| crystal | space group | case | method | remark | surface energy σ [J m-2] |
|---|---|---|---|---|---|
| Ni8 P2 Sc1 | C2/m | (310)-oriented surface, NSP calculation | r2SCAN | - | 1.87 |
| Hg1 In2 O4 | Fd-3m | (100)-oriented surface | r2SCAN | may be polar | 1.16 |
| K1 La1 O7 Ta2 | Amm2 | (102)-oriented surface | r2SCAN | - | 0.93 |
| Ca2 In2 La2 N1 | I4/mmm | (101)-oriented surface | r2SCAN | perhaps lowered by a distortion | 0.42 |
| Cd2 Ge1 Se4 | I-42m | (301)-oriented surface | r2SCAN | - | 0.32 |
| Zr2CuSi4 | Cmcm | (171) surface | r²SCAN+rVV10 | - | 1.99 |
| As1 Ge1 P1 Zn1 | I2<sub>1</sub>2<sub>1</sub>2<sub>1</sub> | (012)-oriented surface | r2SCAN | - | 0.82 |
| Ga4SiSb2Te | I-42m | (112) surface | r²SCAN+rVV10 | may be polar | 0.78 |
| Mg2 N3 Nb1 | Cmc2<sub>1</sub> | (100)-oriented surface | r2SCAN | - | 1.31 |
| Bi2 Fe1 Zr6 | P-62m | (0001)-oriented surface | r2SCAN | - | 1.49 |
| Hf1 N1 Sc1 | P3m1 | (10-13)-oriented surface | PBEsol | - | 1.83 |
| Na4PbBi3 | Pmma | (010) surface | r²SCAN+rVV10 | - | 0.50 |